Within r2SCAN+rVV10, the reaction Hf(NEtMe)4 → C12H31HfN4* + H* (by C-H scission; Hf(NEtMe)4 = tetrakis(ethylmethylamido)hafnium) at a full inhibitor layer of ethanol (bound by EtOH → C2H5O* + ½ H2; 4.7 per nm²), less one molecule per cell, on Cu(111) (clean surface) (slab cell with a surface area of 1.48 nm²) is found to have a Bader charge of the reacting Cu atom at the transition state of 0.08 e, a Bader charge of the reacting C atom at the transition state of 0.56 e and a Bader charge of the reacting H atom at the transition state of -0.28 e.